Within r²SCAN+rVV10, a top Ni atom (originally bonded to 5 Cl) carrying 1 NMe2 (the surface has 1 Cl fewer) on NiCl2(10-14) (1.44 nm² cell) is found to have a QTAIM charge of the Ni atom of 1.10 e, an overall QTAIM (Bader) charge of the ligands of -0.39 e, a distance the Ni atom is displaced outwards of 0.18 Å, a shortest Ni–surface bond length of 2.35 Å and a number of bonds anchoring the nickel atom to the surface that remain of 4.